DFT results

gaseous Cu(NH3)⁺, singlet, cation of: amminecopper; ωB97X-D3(BJ); Hirshfeld charge of the copper atom: 0.68 e; Hirshfeld ligand charge q(NH₃): 0.32 e
BPSG (Si28B6P4O75 model, Si:B:P = 14:3:2), one HCl molecule, guest stationary in the most stable position of one cell, its centre 3.12 Å from the nearest atom of the empty glass, nearest guest–host pair H–O at 1.72 Å; r2SCAN+rVV10 (remark: the glass is a bond-switching model; for the intact gas, which may also react with the glass); q_Bader(molecule): -0.02 e; molecular bond length: 1.328 Å; max. glass-atom displacement: 0.13 Å; strain energy stored in the glass: 0.08 eV
hydroxylated alpha-Al2O3 (0001) surface with 15.3 bridging OH groups per square nanometre, reaction O-H* + B2H6 → O-B2H5* + H2 (first ligand exchange), 1.37 nm² slab cell; RPBE//r2SCAN+rVV10 (remark: not checked against measurements; other bonds change too); reaction energy from separated reactants to separated products: 1.45 eV; energy of the adsorbed products relative to the separated reactants, before desorption: 1.49 eV; desorption energy of the gaseous product: -0.03 eV
the Σ9 (114)[1-10] symmetric tilt grain boundary in diamond-cubic C; r²SCAN (remark: not checked against measurements; a lower structure may exist); reversible work of separation into plain, relaxed crystal faces: 10.83 J m-2
HfZrO4 (Pc), K migration by the interstitial mechanism, an ordered alloy, path: the lowest for long-range travel along one line, charge +1; HSE (remark: a rival form or path lies close; not checked against measurements); ΔVm (> 0 if the migration barrier rises under compression): 1.8 Å³; strain derivative of the migration barrier for biaxial strain in the (001) plane (tensile positive): 76 meV/%; strain coefficient of the migration energy under uniaxial tension along [100]: 53 meV/%
SrPdAs (P63/mmc), r2SCAN structure; GGA-PBEsol; mean Fermi velocity vF: 6.54 ×10⁵ m/s
the gas-phase ion-pair formation e⁻ + SiHClI → SiHCl⁺ + I⁻ + e⁻; ωB97M-V//ωB97X-D3(BJ) (remark: not checked against measurements); thermodynamic energy threshold E_thr at 0 K: 7.91 eV
monoclinic P21/c HfO2 doped with 6.25% Ti on the cation sites, σ = 0, single SQS configuration, Hf30Ti2O64; HSE; mean static relative permittivity at constant strain: 18.4; lowest principal static dielectric constant at constant strain: 15.0; intermediate principal clamped static permittivity ε^S: 18.9; highest principal component of the static clamped-strain permittivity: 21.3
gas-phase dissociative ionization e⁻ + Au(CNMe) → Au + CNMe⁺ + 2 e⁻, CNMe: methyl isocyanide; ωB97M-V//ωB97X-D3(BJ) (remark: not checked against measurements); thermodynamic energy threshold E_thr at 0 K: 12.28 eV
C dangling bond back-bonded to three Si atoms near the interface of SiO2 on the polar faces of 4H-SiC (model 4), 0.8 Å into the 4H-SiC from interface 2, the C face, (000-1), of 4H-SiC against SiO2, total charge 0, reaction: C• + H2 → C-H + H; RPBE (remark: one path at one site in one model; the same calculation in HSE06 missed its lab check); energy barrier from the initial state to the transition state: 0.59 eV; backward barrier: 0.43 eV; total-energy change from initial to final state: 0.15 eV
underdense amorphous InGaZnO4 of density 4.75 g/cm³, O atom (bonded to 2 In, 1 Ga and 1 Zn at 1.89 to 2.23 Å), undefected host, quenched structure no. 8; r2SCAN with semicore states (remark: such values missed their lab check; a learned potential made the glass); C_Q(¹⁷O): -1.51 MHz
single Ni atom on unsupported 1H-phase WS2 monolayer with one W atom removed; rev-vdW-DF2 on r2SCAN+rVV10 geometries (remark: not checked against measurements; leaving the opening costs more); Eb for penetration through the sheet, from the landing site: 0.09 eV